DFT results

We ran rev-vdW-DF2 on CCHC(C)CHCHCC* dissociation into CCHCHC(C)CHC* and C* on Ru(0001) (remark: not checked against measurements) and found that its reaction energy with each species adsorbed separately is -0.60 eV.
When the loss of one F atom from adsorbed MoOF4 to the Mo(110) surface, leaving MoOF3* and F* is calculated with RPBE//rev-vdW-DF2 (remark: this method puts whole depositions too far uphill), the reaction energy with each species adsorbed separately is -0.79 eV.